Relaxed structures from a DFT study of As on N's site at the threading screw (c-type) dislocation in AlN (P63mc)

They can include metastable forms and reference structures, such as a clean host or a free molecule. Learned potentials proposed many of the starting structures, and made any amorphous part.

The defect in the dipole's cell (Al336AsN335, charge +1, net moment 1 μB), relaxed in r2SCAN:
672
Lattice="17.0646 -18.8737 2.4891 20.2065 18.8737 -2.4891 0 0 9.9566" pbc="T T T"
N 26.645 11.666 -1.417
N 15.858 14.335 -1.363
N 17.378 11.678 -1.342
N 20.458 11.695 -1.212
N 23.554 11.687 -1.238
N 18.915 14.41 -1.123
N 22.013 14.401 -1.064
Al 14.228 9.893 -1.022
Al 26.673 9.866 -0.867
Al 15.795 7.227 -0.819
Al 17.35 9.888 -0.768
Al 15.804 12.546 -0.843
N 20.47 17.11 -0.828
Al 25.112 7.182 -0.725
Al 20.45 9.891 -0.653
Al 23.561 9.884 -0.686
Al 25.123 12.571 -0.679
Al 18.891 7.195 -0.638
Al 21.998 7.195 -0.604
Al 18.902 12.59 -0.637
Al 22.012 12.583 -0.582
Al 17.334 4.508 -0.544
Al 23.545 4.503 -0.479
Al 17.352 15.285 -0.55
Al 20.434 4.503 -0.442
Al 20.465 15.28 -0.414
Al 18.88 1.812 -0.21
Al 21.973 1.81 -0.183
Al 25.067 1.814 -0.237
N 31.318 1.882 -0.204
N 4.929 4.515 -0.121
Al 1.83 0.887 0.064
Al 4.915 0.883 0.074
Al 36.005 0.888 0.1
N 7.988 4.624 0.089
Al 14.108 -0.924 0.204
Al 23.523 -0.876 0.171
Al 7.95 0.926 0.241
Al 32.834 0.963 0.184
N 9.339 2.082 0.171
N 32.839 4.512 0.17
Al 26.632 -0.902 0.364
N 9.599 7.218 0.401
Al 15.759 -3.583 0.499
Al 6.465 3.599 0.469
N 11.151 9.9 0.549
N 11.065 -4.514 0.598
Al 25.066 -3.589 0.575
N 11.16 4.515 0.587
N 29.787 -4.494 0.695
Al 11.064 1.497 0.673
N 29.7 4.449 0.697
Al 12.66 -3.536 0.825
Al 31.34 3.491 0.846
Al 7.982 6.354 0.804
N 12.707 7.213 0.762
Al 26.613 -6.309 0.912
Al 9.452 3.777 0.878
N 28.188 7.165 0.895
N 14.256 9.902 0.879
Al 28.127 -3.671 0.981
N 12.869 1.968 1.038
N 26.635 9.861 1.033
N 7.98 -4.498 1.051
N 31.527 -1.942 1.127
Al 29.799 -1.356 1.085
N 14.275 4.56 1.102
N 15.812 7.215 1.081
N 17.36 9.9 1.131
N 15.814 12.59 1.055
Al 11.128 -6.297 1.177
N 9.566 -1.743 1.217
N 26.607 4.476 1.182
Al 11.116 6.31 1.168
N 25.078 7.178 1.172
N 20.448 9.896 1.248
N 23.541 9.89 1.215
N 25.095 12.587 1.224
Al 9.571 -9.008 1.32
Al 29.735 -6.301 1.279
N 4.907 -4.484 1.338
Al 29.783 6.248 1.279
N 18.894 7.185 1.262
N 21.987 7.184 1.297
Al 12.669 9.002 1.32
N 18.907 12.61 1.264
N 22.001 12.6 1.318
N 17.358 15.316 1.348
N 17.335 4.477 1.356
N 23.525 4.475 1.422
Al 8.018 -6.311 1.549
Al 9.566 -3.625 1.505
N 6.438 -1.781 1.518
N 28.08 1.741 1.486
N 20.428 4.476 1.459
Al 28.223 8.963 1.472
Al 14.227 11.685 1.468
N 20.459 15.305 1.485
Al 31.351 -3.704 1.602
N 34.437 -1.734 1.569
N 15.756 1.75 1.591
Al 12.698 3.685 1.561
Al 14.231 6.348 1.58
Al 15.786 9.008 1.622
N 3.364 -1.773 1.651
N 18.862 1.771 1.691
N 21.958 1.772 1.719
N 25.021 1.771 1.663
Al 28.183 3.625 1.68
Al 26.654 6.296 1.669
Al 25.103 8.979 1.729
Al 26.655 11.64 1.665
Al 17.347 11.685 1.74
Al 15.794 14.364 1.722
Al 17.326 6.299 1.822
Al 18.891 8.99 1.803
Al 21.997 8.991 1.842
Al 23.557 11.68 1.84
Al 6.474 -3.616 1.908
Al 15.761 3.608 1.924
Al 20.434 6.296 1.929
Al 23.542 6.298 1.888
Al 20.449 11.689 1.865
N 17.293 -0.929 2.004
N 20.419 -0.921 2.008
N 1.822 0.926 1.964
N 4.918 0.929 1.979
N 35.982 0.937 1.993
Al 25.083 3.616 2.025
Al 18.896 14.387 1.953
Al 22.009 14.378 2.013
Al 3.367 -3.603 2.062
N 14.085 -0.978 2.124
N 23.539 -0.924 2.07
N 7.956 0.937 2.106
N 32.782 1.021 2.11
Al 18.867 3.604 2.094
Al 21.973 3.606 2.124
N 26.664 -0.957 2.244
Al 7.892 -0.891 2.214
Al 32.883 -0.872 2.201
Al 10.675 -0.723 2.199
Al 14.121 0.947 2.195
N 18.888 -14.366 2.31
N 18.865 -3.608 2.273
N 21.981 -3.607 2.303
Al 4.907 -0.912 2.322
Al 35.99 -0.9 2.341
Al 29.301 0.639 2.332
Al 20.462 17.07 2.251
N 15.77 -14.359 2.39
N 20.428 -6.289 2.45
N 15.745 -3.62 2.395
Al 1.819 -0.907 2.352
Al 17.297 0.911 2.351
Al 20.403 0.913 2.399
Al 23.487 0.918 2.42
Al 26.497 0.907 2.363
N 10.978 0.994 2.433
N 6.483 3.624 2.375
N 17.326 -11.68 2.498
N 20.436 -11.67 2.475
N 18.877 -8.983 2.517
N 17.315 -6.298 2.495
N 25.092 -3.614 2.472
N 23.53 -11.635 2.601
N 15.767 -9.001 2.625
N 21.984 -8.968 2.557
N 23.542 -6.291 2.557
N 14.205 -11.676 2.674
N 25.101 -8.98 2.742
N 14.202 -6.346 2.689
N 12.632 -3.688 2.73
Al 15.729 -1.77 2.735
Al 18.855 -1.78 2.682
Al 21.964 -1.781 2.713
Al 3.374 1.786 2.655
Al 34.441 1.803 2.726
N 9.557 3.7 2.736
N 8.028 6.333 2.704
Al 17.339 -15.285 2.845
Al 20.438 -15.29 2.837
N 26.647 -6.308 2.809
Al 25.069 -1.784 2.845
Al 6.448 1.787 2.762
N 31.297 3.672 2.763
N 12.636 -9.004 2.879
Al 20.416 -4.475 2.93
N 28.174 -3.651 2.881
N 29.732 -1.115 2.913
Al 14.238 -15.276 2.994
Al 18.887 -12.59 3.018
N 11.068 -11.698 2.985
Al 17.318 -4.479 2.974
Al 23.514 -4.479 3.032
Al 9.497 1.853 3.035
Al 4.92 4.491 2.954
Al 15.786 -12.586 3.113
Al 21.978 -12.581 3.071
Al 17.337 -9.894 3.136
Al 20.429 -9.882 3.105
Al 18.877 -7.181 3.075
Al 21.969 -7.173 3.11
N 11.08 -6.314 3.077
N 11.157 6.287 3.068
Al 23.515 -9.863 3.225
N 9.53 -9.006 3.218
Al 15.787 -7.207 3.192
N 29.77 -6.288 3.176
Al 14.235 -4.545 3.177
Al 7.982 4.527 3.221
Al 32.907 4.538 3.207
N 29.734 6.278 3.184
N 12.704 8.984 3.221
Al 14.231 -9.892 3.314
Al 25.064 -7.19 3.292
Al 26.586 -4.516 3.312
Al 12.721 -1.966 3.32
Al 28.141 -1.859 3.318
Al 31.396 1.954 3.331
Al 12.677 -12.586 3.354
N 9.424 -3.733 3.375
N 28.19 8.97 3.374
N 14.255 11.682 3.368
Al 26.629 -9.872 3.479
Al 12.675 -7.213 3.473
N 7.957 -6.341 3.45
N 31.335 -3.609 3.479
N 12.665 3.525 3.458
N 28.063 3.709 3.543
N 14.245 6.279 3.474
Al 9.564 7.199 3.473
N 15.804 8.985 3.521
Al 11.12 -9.912 3.617
Al 28.177 -7.188 3.598
N 26.603 6.318 3.57
N 25.078 8.986 3.63
Al 11.116 9.891 3.63
N 17.364 11.684 3.638
N 26.635 11.657 3.567
N 15.823 14.373 3.618
Al 11.098 -4.525 3.663
Al 11.073 4.503 3.685
N 17.342 6.274 3.721
N 18.901 8.981 3.703
N 21.992 8.986 3.743
N 23.548 11.695 3.742
Al 9.565 -7.223 3.835
Al 29.725 -4.517 3.764
N 6.433 -3.582 3.818
N 10.963 -1.376 3.798
N 15.778 3.566 3.814
Al 29.753 4.498 3.76
N 20.437 6.277 3.829
N 23.526 6.28 3.789
N 20.453 11.696 3.766
N 29.627 1.376 3.899
N 25.059 3.585 3.93
Al 12.659 7.197 3.852
N 18.907 14.407 3.856
N 22.011 14.404 3.915
N 3.347 -3.575 3.962
N 18.875 3.576 3.992
N 21.97 3.577 4.023
Al 28.219 7.187 3.965
Al 14.222 9.887 3.958
Al 31.231 -1.824 4.128
N 7.912 -0.87 4.062
N 32.843 -0.841 4.093
N 14.111 0.866 4.109
Al 26.663 9.866 4.115
Al 15.788 12.567 4.124
Al 7.969 -4.604 4.167
Al 9.289 -2.064 4.198
N 4.893 -0.877 4.222
N 35.975 -0.871 4.236
N 17.295 0.878 4.243
N 26.53 0.877 4.228
Al 14.189 4.49 4.155
Al 15.77 7.196 4.158
Al 17.337 9.886 4.208
N 20.471 17.107 4.151
N 1.81 -0.877 4.252
N 20.409 0.883 4.297
N 23.497 0.883 4.317
Al 12.436 1.763 4.263
Al 26.604 4.588 4.292
Al 18.877 7.193 4.338
Al 25.087 7.214 4.257
Al 20.442 9.892 4.326
Al 23.551 9.895 4.295
Al 18.896 12.588 4.341
Al 25.12 12.576 4.301
Al 4.906 -4.509 4.417
Al 27.954 2.028 4.365
Al 17.301 4.498 4.431
Al 21.985 7.199 4.375
Al 22.007 12.587 4.397
Al 17.343 15.282 4.428
Al 20.417 4.504 4.535
Al 23.521 4.512 4.499
N 15.796 -1.825 4.631
N 18.881 -1.809 4.58
N 21.987 -1.808 4.611
Al 34.387 -1.795 4.63
N 3.408 1.815 4.554
Al 15.691 1.804 4.609
N 34.521 1.857 4.608
Al 20.461 15.279 4.565
N 17.331 -15.251 4.745
N 20.441 -15.257 4.737
Al 3.36 -1.81 4.736
Al 6.441 -1.812 4.655
N 25.115 -1.807 4.74
N 6.538 1.812 4.664
N 20.434 -4.493 4.831
Al 18.841 1.812 4.761
Al 21.948 1.818 4.802
Al 25.031 1.834 4.764
N 14.217 -15.23 4.887
N 18.888 -12.57 4.917
N 17.325 -4.506 4.873
N 23.552 -4.491 4.934
N 9.719 1.86 4.893
N 4.956 4.507 4.857
N 15.773 -12.563 5.012
N 21.995 -12.563 4.972
N 17.334 -9.889 5.036
N 20.44 -9.876 5.006
N 18.883 -7.189 4.975
N 21.992 -7.179 5.011
Al 1.853 0.889 5.042
Al 17.345 -17.08 5.147
N 23.545 -9.865 5.125
N 15.787 -7.227 5.09
N 14.261 -4.621 5.073
Al 17.332 -0.881 5.076
Al 20.421 -0.88 5.085
Al 23.517 -0.876 5.139
Al 4.957 0.881 5.064
Al 36.047 0.898 5.057
N 8.069 4.523 5.111
N 32.946 4.642 5.102
N 12.656 -12.535 5.243
N 14.212 -9.877 5.212
N 25.103 -7.19 5.191
N 26.655 -4.506 5.207
N 12.907 -2.083 5.154
N 28.266 -1.785 5.234
Al 14.294 -0.928 5.23
Al 8.146 0.921 5.17
Al 33.046 0.957 5.214
N 31.65 2.118 5.157
Al 26.604 -0.841 5.321
Al 18.892 -14.387 5.388
N 26.664 -9.878 5.378
N 12.646 -7.216 5.376
Al 18.876 -3.576 5.353
Al 21.973 -3.575 5.383
N 9.614 7.208 5.371
Al 15.795 -14.381 5.472
N 11.088 -9.902 5.519
N 28.217 -7.193 5.498
Al 20.427 -6.274 5.529
Al 15.782 -3.597 5.461
Al 6.491 3.583 5.465
N 11.155 9.903 5.529
Al 17.344 -11.689 5.577
Al 20.435 -11.682 5.554
Al 18.885 -8.982 5.595
Al 21.976 -8.971 5.638
Al 17.335 -6.286 5.569
Al 23.526 -6.275 5.636
N 11.085 -4.515 5.563
Al 25.069 -3.572 5.56
N 11.181 4.511 5.578
Al 14.242 -11.673 5.745
Al 23.518 -11.664 5.689
Al 15.797 -9.003 5.705
N 9.535 -7.216 5.736
N 29.769 -4.516 5.658
Al 11.179 -1.505 5.651
Al 29.965 1.536 5.689
N 29.738 4.474 5.653
N 12.704 7.204 5.749
Al 25.077 -8.981 5.822
Al 14.263 -6.355 5.782
Al 9.587 3.531 5.8
Al 8.024 6.3 5.775
Al 26.622 -6.294 5.887
Al 12.792 -3.78 5.86
Al 28.162 -3.615 5.923
Al 31.488 3.809 5.874
N 28.189 7.18 5.868
N 14.254 9.902 5.857
Al 12.677 -9.005 5.957
N 9.374 -1.971 6.011
N 14.262 4.492 6.038
N 26.646 9.884 6.015
N 15.817 12.588 6.024
Al 11.126 -11.693 6.071
Al 11.126 -6.314 6.142
N 7.966 -4.562 6.072
N 31.284 -1.862 6.063
N 15.804 7.198 6.054
N 17.358 9.894 6.106
N 12.676 1.737 6.205
N 28.155 1.852 6.218
N 26.625 4.505 6.197
Al 11.115 6.291 6.158
N 18.894 7.186 6.239
N 25.084 7.19 6.158
N 20.449 9.897 6.227
N 23.545 9.896 6.195
N 18.909 12.607 6.243
N 25.106 12.599 6.2
Al 9.573 -9.006 6.295
Al 29.727 -6.298 6.263
N 4.904 -4.477 6.317
Al 29.689 -1.065 6.324
N 17.335 4.482 6.334
Al 29.781 6.273 6.258
N 21.989 7.186 6.276
Al 12.671 8.996 6.3
N 22.007 12.602 6.297
N 17.369 15.318 6.335
N 20.434 4.478 6.436
N 23.532 4.475 6.399
Al 14.228 11.687 6.442
Al 9.543 -3.689 6.534
Al 31.292 -3.645 6.515
N 34.413 -1.759 6.528
N 15.805 1.779 6.513
Al 12.677 3.618 6.491
Al 14.225 6.305 6.533
Al 28.229 8.977 6.452
N 20.469 15.305 6.464
Al 8.011 -6.351 6.552
N 3.377 -1.769 6.637
N 6.486 -1.751 6.551
Al 15.782 8.998 6.595
Al 26.678 11.675 6.644
N 18.88 1.776 6.662
N 21.982 1.777 6.701
N 25.1 1.766 6.659
Al 28.2 3.626 6.669
Al 26.663 6.316 6.667
Al 25.11 8.993 6.711
Al 17.349 11.678 6.715
Al 15.816 14.342 6.697
Al 17.327 6.301 6.799
Al 18.892 8.99 6.78
Al 22 8.993 6.821
Al 20.454 11.689 6.843
Al 23.567 11.687 6.818
Al 6.479 -3.609 6.888
N 1.859 0.927 6.941
Al 15.767 3.613 6.901
Al 20.437 6.298 6.907
Al 23.547 6.3 6.866
Al 18.907 14.384 6.933
N 17.375 -17.048 7.041
Al 3.369 -3.6 7.045
N 17.332 -0.927 6.983
N 20.427 -0.919 6.986
N 23.518 -0.921 7.036
N 4.966 0.931 6.958
N 36.061 0.94 6.957
Al 25.094 3.617 7.004
Al 22.022 14.38 6.991
N 14.29 -0.941 7.095
N 30.436 0.522 7.118
N 8.169 0.977 7.09
N 33.109 0.953 7.057
Al 18.874 3.607 7.068
Al 21.982 3.608 7.106
Al 8.119 -0.948 7.16
N 26.579 -0.913 7.199
Al 32.883 -0.867 7.158
Al 11.573 0.709 7.185
Al 14.353 0.886 7.205
Al 20.486 17.073 7.225
N 18.906 -14.365 7.289
N 18.876 -3.608 7.254
N 21.985 -3.605 7.283
Al 1.828 -0.906 7.33
Al 4.942 -0.909 7.305
Al 35.987 -0.896 7.301
Al 17.336 0.914 7.325
Al 26.686 0.971 7.347
N 15.799 -14.35 7.37
N 20.434 -6.292 7.429
N 15.766 -3.622 7.367
N 11.263 -1.007 7.417
Al 20.423 0.915 7.375
Al 23.53 0.919 7.39
N 6.507 3.622 7.36
N 17.34 -11.674 7.477
N 20.45 -11.674 7.455
N 18.886 -8.984 7.495
N 21.994 -8.978 7.537
N 17.325 -6.299 7.471
N 23.547 -6.291 7.535
N 25.093 -3.599 7.458
N 23.556 -11.665 7.586
N 14.236 -11.635 7.645
N 15.779 -8.988 7.605
Al 3.406 1.786 7.63
N 25.107 -8.984 7.72
N 14.219 -6.331 7.683
N 12.688 -3.704 7.719
Al 18.874 -1.78 7.666
Al 21.962 -1.777 7.694
Al 6.523 1.77 7.697
N 9.616 3.685 7.705
N 31.349 3.666 7.713
N 8.043 6.345 7.666
Al 17.359 -15.284 7.826
Al 20.456 -15.29 7.815
N 26.652 -6.306 7.783
N 28.19 -3.637 7.81
Al 15.799 -1.786 7.757
Al 25.029 -1.758 7.82
Al 34.564 1.802 7.752
N 12.642 -8.992 7.858
Al 17.33 -4.484 7.95
Al 20.423 -4.478 7.91
Al 31.596 1.817 7.91
Al 4.933 4.485 7.937
Al 14.268 -15.258 7.962
Al 18.897 -12.589 7.996
N 11.085 -11.682 7.977
N 11.084 -6.289 8.043
Al 23.517 -4.479 8.011
Al 12.748 -1.859 8.024
Al 15.8 -12.575 8.087
Al 21.992 -12.59 8.053
Al 17.344 -9.889 8.116
Al 20.436 -9.885 8.084
Al 18.883 -7.183 8.053
Al 21.976 -7.178 8.088
N 11.162 6.31 8.059
Al 23.528 -9.881 8.203
N 9.535 -8.986 8.197
Al 15.798 -7.199 8.179
N 29.772 -6.262 8.166
Al 14.263 -4.529 8.205
Al 27.949 -1.868 8.201
Al 8.012 4.543 8.15
Al 32.926 4.509 8.237
N 29.734 6.221 8.16
N 12.709 8.998 8.199
Al 12.727 -12.516 8.345
Al 14.245 -9.868 8.296
Al 25.069 -7.192 8.268
Al 26.595 -4.516 8.272
Al 9.528 1.962 8.294
N 14.265 11.685 8.342
Al 12.678 -7.2 8.448
N 7.997 -6.283 8.447
N 31.356 -3.574 8.43
N 9.576 -3.531 8.431
N 12.82 3.728 8.36
N 14.286 6.335 8.434
N 28.195 8.95 8.353
Al 26.634 -9.88 8.456
Al 9.567 7.206 8.456
N 15.817 9.002 8.496
Al 11.123 -9.894 8.6
Al 28.182 -7.182 8.578
N 28.183 3.446 8.577
Al 11.146 4.52 8.645
N 26.642 6.249 8.562
N 25.094 8.969 8.609
Al 11.118 9.893 8.607
Al 11.168 -4.508 8.662
Al 29.734 -4.477 8.746
As 29.652 -0.169 8.683
N 17.356 6.283 8.702
N 18.91 8.98 8.681
N 21.999 8.982 8.721
Al 9.582 -7.202 8.826
N 6.463 -3.567 8.779
N 11.284 1.368 8.78
N 15.811 3.579 8.811
Al 29.814 4.425 8.759
N 20.448 6.276 8.807
N 23.539 6.271 8.764
Al 12.677 7.213 8.818
N 3.365 -3.574 8.943
N 25.075 3.562 8.897
N 32.97 -0.827 9.044
N 18.896 3.576 8.968
N 21.987 3.575 9.004
Al 28.234 7.161 8.954
Al 8.05 -4.495 9.125
N 8.128 -0.866 9.075
N 14.337 0.867 9.052
Al 9.794 -1.769 9.231
N 1.833 -0.877 9.229
N 4.948 -0.876 9.197
N 36.013 -0.863 9.201
N 17.354 0.878 9.224
Al 12.956 2.058 9.183
Al 14.273 4.599 9.155
Al 31.565 -1.918 9.269
N 20.432 0.88 9.273
N 23.521 0.871 9.284
N 26.603 0.858 9.261
Al 26.671 4.475 9.254
Al 4.936 -4.497 9.392
N 3.375 1.817 9.528
Al 6.547 -1.805 9.571
N 18.862 -1.807 9.566
N 21.987 -1.807 9.596
Al 34.459 -1.784 9.621
N 6.455 1.828 9.592
Al 28.186 1.751 9.566
N 17.349 -15.251 9.727
N 20.457 -15.256 9.714
Al 3.395 -1.807 9.706
N 15.721 -1.811 9.659
N 25.115 -1.816 9.727
Al 15.802 1.81 9.652
N 34.442 1.828 9.654
N 20.425 -4.492 9.81
N 14.242 -15.238 9.868
N 18.891 -12.566 9.896
N 17.303 -4.498 9.852
N 23.544 -4.497 9.911
N 12.54 -1.863 9.882
N 15.777 -12.557 9.987
N 22 -12.567 9.953
N 17.327 -9.879 10.015
N 20.438 -9.875 9.985
N 18.874 -7.185 9.954
N 21.987 -7.18 9.988
Al 17.386 -17.082 10.128
N 23.544 -9.866 10.1
N 15.762 -7.198 10.076
N 14.183 -4.522 10.096
N 28.209 -1.935 10.112
Al 17.3 -0.879 10.066
Al 20.415 -0.881 10.065
N 12.668 -12.557 10.243
N 14.208 -9.876 10.195
N 25.097 -7.197 10.168
N 26.646 -4.536 10.172
N 12.631 -7.209 10.346
Al 18.864 -3.576 10.331
Al 15.808 -14.372 10.446
Al 18.904 -14.385 10.367
N 26.665 -9.874 10.357
Al 21.968 -3.577 10.361
Al 20.438 -11.682 10.532
N 11.085 -9.912 10.498
N 28.219 -7.189 10.478
Al 20.422 -6.273 10.507
Al 17.344 -11.683 10.555
Al 18.882 -8.978 10.574
Al 21.975 -8.971 10.614
Al 17.324 -6.278 10.552
Al 23.521 -6.279 10.614
Al 14.246 -11.674 10.735
Al 23.525 -11.664 10.659
Al 15.786 -8.987 10.685
N 9.539 -7.212 10.723
Al 25.074 -8.984 10.798
Al 14.221 -6.302 10.755
Al 12.671 -8.999 10.935
Al 11.121 -11.71 11.045
N 17.34 -17.054 12.029
